We ran DD-PBE0 on HSE06 geometries on a pair made of a substitutional aluminum impurity at the zirconium site and a substitutional aluminum impurity at the zirconium site in monoclinic zirconium(IV) oxide [P21/c] (charge -1, spin 1/2, about C1 symmetry, nucleus: Zr with 7 O at 2.09 to 2.25 Å, 4.0 Å from the atom with the most spin) (remark: this charge is never the stable one; the isotropic part lacks core polarization) and found that its ⁹¹Zr anisotropic hyperfine coupling constant b (A∥ = a + 2b) is -0.76 MHz.
We ran HSE06 on a pair made of a substitutional lanthanum impurity at the hafnium site and an oxygen vacancy in ordered Hf0.5Zr0.5O2 [Pc] (polar orthorhombic phase, Hf and Zr in alternate (001) planes, charge +2, spin 1/2, on the O site with 2 Hf and 1 Zr at a mean 2.11 Å, about C1 symmetry, nucleus: Zr with 7 O at 2.05 to 2.23 Å, 3.16 Å from the atom with the most spin) (remark: the defect's images may have set the spin's place; the isotropic part lacks core polarization) and found that its ⁹¹Zr anisotropic hyperfine coupling constant b (A∥ = a + 2b) is -0.31 MHz.